DFT results

HfInSe2 (space group R3m)
functional: DFT (PBEsol)
D(E) averaged from about 0.4 eV below to about 0.4 eV above E_F: 0.403 states/eV per atom

CSc5Se4 (space group I4/m), substitutional S on the Se site (S_Se), sublattice concentration 1/12
functional: DFT (PBEsol)
D(E) averaged from about 0.4 eV below to about 0.4 eV above E_F: 0.455 states/eV per atom

ordered Hf0.5Zr0.5SeTe (space group Pm), neutral Se antisite on the Te site (Se_Te) (site 1 of 4), 24-atom supercell
functional: OFR2
D(E) averaged from about 0.4 eV below to about 0.4 eV above E_F: 0.178 states/eV per atom

GaSrZn (space group Imm2), neutral Ga monovacancy (V_Ga), 24-atom supercell
functional: DFT (PBEsol)
D(E) averaged from about 0.4 eV below to about 0.4 eV above E_F: 0.519 states/eV per atom

GeLa4P2 (space group Cmcm)
functional: r2SCAN+SOC
D(E) averaged from about 0.4 eV below to about 0.4 eV above E_F: 0.653 states/eV per atom

AsMgRu (space group P4/nmm), neutral Ru monovacancy (V_Ru), 24-atom supercell
functional: DFT (PBEsol)
D(E) averaged from about 0.4 eV below to about 0.4 eV above E_F: 0.493 states/eV per atom

Sr2NiBiO6 (space group I4/mmm)
functional: DFT (PBEsol)
D(E) averaged from about 0.4 eV below to about 0.4 eV above E_F: 0.423 states/eV per atom

Ca3PtZn8 (space group R-3m), Cu substituting for Zn (6-fold site), 1 in 32
functional: r2SCAN meta-GGA
D(E) averaged from about 0.4 eV below to about 0.4 eV above E_F: 0.409 states/eV per atom

Ga3Ti5 (space group I4/mcm)
functional: HSE06 hybrid DFT
D(E) averaged from about 0.4 eV below to about 0.4 eV above E_F: 0.419 states/eV per atom
near-E_F spin polarization: 12.33 %
maximum site-projected spin moment: 0.752 μB

C2GaZnZr4 (space group P-6m2)
functional: HSE06 hybrid DFT
D(E) averaged from about 0.4 eV below to about 0.4 eV above E_F: 0.424 states/eV per atom

AsRhTi (space group Pnma), substitutional Hf on the Ti site (Hf_Ti), sublattice concentration 1/8
functional: HISS
remark: doubtful: the average over energy may be far from the value at the Fermi level itself, and can even change the other way
D(E) averaged from about 0.4 eV below to about 0.4 eV above E_F: 0.185 states/eV per atom

C2HfSc3Sn2 (space group P3m1), neutral Sc antisite on the Hf site (Sc_Hf), 32-atom supercell
functional: HISS
D(E) averaged from about 0.4 eV below to about 0.4 eV above E_F: 0.279 states/eV per atom

Ag2Al3Cu7 (space group Imm2)
functional: DFT-LDA
D(E) averaged from about 0.4 eV below to about 0.4 eV above E_F: 0.277 states/eV per atom

A15 Cr3Ir
functional: MS1
D(E) averaged from about 0.4 eV below to about 0.4 eV above E_F: 1.262 states/eV per atom

MoNbRhTa (space group F-43m), substitutional Ir on the Rh site (Ir_Rh), sublattice concentration 1/8
functional: r2SCAN meta-GGA
D(E) averaged from about 0.4 eV below to about 0.4 eV above E_F: 0.844 states/eV per atom

PdAsS (space group P213)
functional: DFT (PBEsol)
D(E) averaged from about 0.4 eV below to about 0.4 eV above E_F: 0.444 states/eV per atom

CaRuZn (space group C2/m), Zr substituting for Ca, 1 in 12
functional: HISS
remark: doubtful: this method may have relaxed the cell to another structure than the given one
D(E) averaged from about 0.4 eV below to about 0.4 eV above E_F: 0.377 states/eV per atom

NbTe4W (space group P-3m1), neutral W monovacancy (V_W), 48-atom supercell
functional: r2SCAN+rVV10
remark: doubtful: the cells may differ in a second way, such as a distortion that only some of them made, so their differences needn't come from the stated change
D(E) averaged from about 0.4 eV below to about 0.4 eV above E_F: 0.562 states/eV per atom

Ag2AlSc4Zn (space group R-3m), neutral Al monovacancy (V_Al), 32-atom supercell
functional: DFT-LDA
D(E) averaged from about 0.4 eV below to about 0.4 eV above E_F: 1.055 states/eV per atom

Ag2BiF8Sr (space group P-1), neutral interstitial Ag (Ag_i), 36-atom supercell
functional: HSE06 hybrid DFT
remark: doubtful: the average over energy may be far from the value at the Fermi level itself, and can even change the other way
D(E) averaged from about 0.4 eV below to about 0.4 eV above E_F: 0.356 states/eV per atom

ordered La3GeTe1.5S0.5 (space group P-1), neutral interstitial La (La_i), 36-atom supercell
functional: HSE06 hybrid DFT
D(E) averaged from about 0.4 eV below to about 0.4 eV above E_F: 0.361 states/eV per atom

Au4In2Sb (space group P21/m), neutral In antisite on the Sb site (In_Sb), 28-atom supercell
functional: HSE06 hybrid DFT
D(E) averaged from about 0.4 eV below to about 0.4 eV above E_F: 0.337 states/eV per atom

FeGa2HfIr2Ni2 (space group P-4m2)
functional: DFT (PBEsol)
D(E) averaged from about 0.4 eV below to about 0.4 eV above E_F: 0.616 states/eV per atom
near-E_F spin polarization: -41.76 %
maximum site-projected spin moment: 2.436 μB

Ag4Ba2InSn3 (space group C222), substitutional Cd on the Sn site (Cd_Sn) (5-fold site), sublattice concentration 1/9
functional: HISS
D(E) averaged from about 0.4 eV below to about 0.4 eV above E_F: 0.409 states/eV per atom

Nb6Se8Sn (space group P-3), substitutional Br on the Se site (Br_Se) (6-fold site), sublattice concentration 1/16
functional: r2SCAN meta-GGA
remark: doubtful: the average over energy may be far from the value at the Fermi level itself, and can even change the other way
D(E) averaged from about 0.4 eV below to about 0.4 eV above E_F: 0.268 states/eV per atom

Nb2W2S3Se5 (space group Pm), neutral S-on-Se antisite (site 5 of 5), 24-atom cell
functional: r2SCAN+D3(BJ)
D(E) averaged from about 0.4 eV below to about 0.4 eV above E_F: 0.397 states/eV per atom

Fe2NbP2Zr (space group Pmn21)
functional: DFT (PBEsol)
D(E) averaged from about 0.4 eV below to about 0.4 eV above E_F: 0.646 states/eV per atom
G_VRH: 141.1 GPa
E_Hill: 354.7 GPa
frequency of the highest optical mode at Γ in the computed cell: 441.5 1/cm
formation energy referenced to the Pnma phases of ZrFeP and NbFeP: 5.888 meV atom⁻¹
Poisson's ratio (Voigt–Reuss–Hill average): 0.257

Co8Ti (space group I4/mmm), neutral Ti antisite on the Co site (Ti_Co) (next to 10 Co and 2 Ti), 27-atom supercell
functional: SOGGA
D(E) averaged from about 0.4 eV below to about 0.4 eV above E_F: 1.117 states/eV per atom
near-E_F spin polarization: -54.81 %
total magnetic moment per cell: 28.52 μB
maximum site-projected spin moment: 1.516 μB

Ge2IrPd (space group Pmn21)
functional: rev-vdW-DF2
D(E) averaged from about 0.4 eV below to about 0.4 eV above E_F: 0.242 states/eV per atom

C8Hf2Nb2Ta3Ti (space group P1)
functional: HSE12+SOC
D(E) averaged from about 0.4 eV below to about 0.4 eV above E_F: 0.232 states/eV per atom

Zr4CuP (space group P4/mcc)
functional: r2SCAN meta-GGA
D(E) averaged from about 0.4 eV below to about 0.4 eV above E_F: 0.843 states/eV per atom

CGaNb2 (space group R3m), neutral C monovacancy (V_C), 28-atom supercell
functional: DFT (PBEsol)
D(E) averaged from about 0.4 eV below to about 0.4 eV above E_F: 0.456 states/eV per atom